formula, space group, case, functional, remark, result
SnGeSi2O8, C2, -, r2SCAN, -, bulk modulus K 16 GPa
AlB2, P6/mmm, -, rSCAN, -, DOS near E_F (about ±0.2 eV) 0.117 states/eV per atom
CuLaOSe, P4/nmm, "(100) slab, 4.0 Å thin film", PBEsol, -, ionization potential 4.03 eV
gamma-GaSe, R3m, "neutral Se-on-Ga antisite (site 2 of 2), 28-atom cell, Se-rich", r2SCAN+D3(BJ), doubtful: it includes the strain energy of another functional's geometry, E_form 1.88 eV